r2SCAN+rVV10 run on orthorhombic BaCdGeS₄ (Fdd2, #43) finished: m_e* along b = 0.71 m_0, electron effective mass m_e* along the a direction = 1.8 m_0, effective mass of electrons along the crystallographic c axis = 2.8 m_0
r2SCAN+rVV10 run on tetragonal Rb₂Cd₂BiAs (P4mm, #99) finished: m_n* parallel to the (001) plane = 0.13 m_0, effective mass of electrons along the crystallographic c axis = 3.3 m_0
r2SCAN+rVV10 run on C10H8O2 (P-1) finished: m_e* at 30° from [101] = 9.0 m_0, m_e* at 22° from [10−1] = 11 m_0, m_e* at 12° from [1−10] = 15 m_0
r²SCAN run on orthorhombic EuSeO₃ (Pnma, #62) finished: effective mass of electrons along the crystallographic c axis = 2.5 m_0, m_e* along b = 3.1 m_0, electron effective mass m_e* along the a direction = 5.1 m_0
r²SCAN run on Sr2Ti6O11N2 (Cm) finished: m_e* along b = 1.0 m_0, m_e* at 11° from [101] = 3.3 m_0, m_e* at 16° from [10−1] = 12 m_0
r2SCAN+rVV10 run on dehydroxylated pyrophyllite (Al₂Si₄O₁₁) (P-1, #2) finished: electron effective mass at 31° from the normal to the ac plane = 0.49 m_0, electron effective mass at 29° from the a axis = 0.50 m_0, electron effective mass at 10° from the normal to the ab plane = 0.55 m_0
r²SCAN run on CsGdW2O8 (P-3m1) finished: m_n* parallel to the (001) plane = 0.97 m_0, effective mass of electrons along the crystallographic c axis = 5.2 m_0
r2SCAN+rVV10 run on monoclinic C₉H₁₆BNS (Cc, #9) finished: electron effective mass at 3° from the normal to the ab plane = 2.3 m_0, electron effective mass at 3° from the a axis = 8.7 m_0